formula	space group	case	functional	remark	result
perovskite lanthanum lutetium oxide	-	point defect H_i, growth conditions giving the lowest defect formation energy	r2SCAN with HSE06 band edges	further charges may be stable	formation energy with Fermi level at valence band top (charge +1) -1.64 eV; formation energy with Fermi level at valence band top (charge -1) 5.52 eV
Co3MnO8	R-3m, no. 166	-	r2SCAN+U+rVV10	-	nearest neighbours (Co–O) 1.87 Å; nearest neighbours (Mn–O) 1.89 Å
wurtzite GaN	P63mc	Mg on Ga's site next to Si on Ga's site	r²SCAN	-	lowest energy found relative to the nearest pair (charge 0, 4.5 Å apart) 0.22 eV
IrPS	P2_13, no. 198	point defect V_S, growth conditions giving the lowest defect formation energy	r2SCAN with HSE06 band edges	-	formation energy with Fermi level in mid gap 2.96 eV
zinc monosulfide	-	As_i diffusion, zinc-blende, 1+ charge state	RPA+ on HSE06's orbitals	this method missed its lab check	migration barrier (in all three dimensions) 0.84 eV
PbAuF5	C2/c, no. 15	-	r2SCAN+rVV10	-	nearest neighbours (Au–F) 1.93 Å; nearest neighbours (Pb–F) 2.24 Å
Ba3Bi2O7	I4/mmm, no. 139	(110) slab, half a layer of O termination above Ba3Bi2O3	r²SCAN	-	tensile surface stress averaged over directions 1.3 N/m
low quartz (silicon(IV) oxide)	-	(C_Si + Na_i) complex	HSE	the host may rearrange around C_Si–Na_i(-2); some electrons of C_Si–Na_i(-2) may be the host's own; C_Si–Na_i can rearrange into a lower defect; shallow levels aren't counted	lowest stable charge -2 e
indium gallium zinc oxide	P2/m, no. 10	(Mg_Zn + V_Zn) complex, compositionally ordered alloy	HSE	the host may rearrange around Mg_Zn–v_Zn(+1); a lower state of Mg_Zn–v_Zn(+1) may be missing; the host may rearrange around Mg_Zn–v_Zn(0)	metastable transition level above valence band (+1/0) 1.27 eV; metastable transition level below conduction band (+1/0) 1.72 eV
BaAgSF	P4/nmm	neutral Ag vacancy, Ag-rich	r²SCAN	-	formation energy 0.89 eV
SmAsS	Pnma, no. 62	(001) slab, As termination above SmS	r²SCAN	-	surface energy 1.05 J/m2
Bi2TeS2	R3m, no. 160	point defect Te_S, Wyckoff position 3a (0, 0, 0.83)	r2SCAN+rVV10 with HSE06 band edges	-	transition level above valence band (+2/0) 0.23 eV; transition level below conduction band (+2/0) 0.92 eV